Calculated properties

With HSE06 hybrid DFT, we obtain for substitutional N on the O site paired with substitutional N on the O site in ordered Hf0.5Zr0.5O2 (space group Pc, monoclinic) (polar orthorhombic phase, Hf and Zr in alternate (001) planes, charge +3, spin 1/2, on the O site with 2 Hf and 1 Zr at a mean 2.11 Å and the O site with 2 Hf and 2 Zr at a mean 2.19 Å, about C1 symmetry, nucleus: Zr with 5 O at 1.97 to 2.20 Å and 2 N at 2.26 to 2.42 Å, 2.42 Å from the atom with the most spin) an atomic f spin population ρ_f (PAW sphere) of 0.002 electrons.
With HSE06 hybrid DFT, we obtain for substitutional N on the O site paired with substitutional N on the O site in monoclinic ZrO2 (charge +2, spin 1, on the O site with 3 Zr at a mean 2.09 Å and the O site with 3 Zr at a mean 2.09 Å, about C1 symmetry, nucleus: Zr with 6 O at 2.03 to 2.31 Å and 1 N at 2.35 Å, 3.13 Å from the atom with the most spin) (remark: the ground state is unsure) an atomic f spin population ρ_f (PAW sphere) of 0.001 electrons.